{"compound": "CoTe", "space_group": "P4/nmm", "method": "r2SCAN", "density of states within about 0.4 eV of the Fermi energy [states/eV per atom]": 0.835}
{"compound": "L12-ordered Au₃Cu", "method": "LDA", "density of states within about 0.4 eV of the Fermi energy [states/eV per atom]": 0.299}
{"compound": "MoCuAl₂", "space_group": "P4/mmm", "method": "r2SCAN", "density of states within about 0.4 eV of the Fermi energy [states/eV per atom]": 0.368, "near-E_F spin polarization [%]": 26.70, "highest spin magnetic moment among all atomic sites [μB]": 0.595}
{"compound": "PdNi2Se2", "space_group": "C2/m", "system": "neutral Pd vacancy (site 1 of 3), 40-atom cell", "method": "PBEsol", "density of states within about 0.4 eV of the Fermi energy [states/eV per atom]": 0.804}
{"compound": "Hf₂V₃Pt", "space_group": "R3̄m", "system": "neutral Pt-on-vanadium antisite defect, 24-atom simulation cell", "method": "r2SCAN", "density of states within about 0.4 eV of the Fermi energy [states/eV per atom]": 0.848}
{"compound": "Ca₂La₂Ru", "space_group": "P4/mmm", "system": "neutral C in an interstitial position, 30-atom simulation cell", "method": "SOGGA", "density of states within about 0.4 eV of the Fermi energy [states/eV per atom]": 0.909}
{"compound": "Mg₂Ir₂Al", "space_group": "Immm", "system": "neutral missing Mg atom, 30-atom simulation cell", "method": "r2SCAN-L", "density of states within about 0.4 eV of the Fermi energy [states/eV per atom]": 0.430}
{"compound": "La₂FeZnC", "space_group": "P4/mmm", "system": "Ni incorporated on the Zn sublattice, 1 in every 6 substituted", "method": "r2SCAN", "remark": "doubtful: the cells may be in different spin or electronic states, so their differences needn't come from the stated change", "density of states within about 0.4 eV of the Fermi energy [states/eV per atom]": 0.683}
{"compound": "Si₆C₅Ge", "space_group": "P4̄m2", "system": "neutral C-on-Si antisite defect (site 1 of 3), 48-atom simulation cell", "method": "OFR2", "remark": "doubtful: the cells may differ in a second way, such as a distortion that only some of them made, so their differences needn't come from the stated change", "density of states within about 0.4 eV of the Fermi energy [states/eV per atom]": 0.096}
{"compound": "Ta₂N", "space_group": "P3̄1m", "system": "Ge incorporated on the Ta sublattice, with 5.56% germanium", "method": "r2SCAN+SOC", "density of states within about 0.4 eV of the Fermi energy [states/eV per atom]": 0.334}
{"compound": "TiTa₂Si₂", "space_group": "P4/mbm", "method": "v2-sregTM", "density of states within about 0.4 eV of the Fermi energy [states/eV per atom]": 0.347}
{"compound": "TaTi₂Fe", "space_group": "Ama2", "method": "r2SCAN-L", "density of states within about 0.4 eV of the Fermi energy [states/eV per atom]": 1.108}